formula & symmetry & theory & remark & result \\
\hline
La2 O2 Pb1 Sn1 & P4mm & r2SCAN & doubtful & average DOS within approximately ±0.4 eV of the Fermi level 0.291 states/eV per atom \\
Al1 C2 S1 Ti4 & P-6m2 & r2SCAN-L & - & volume 13 Å³/atom \\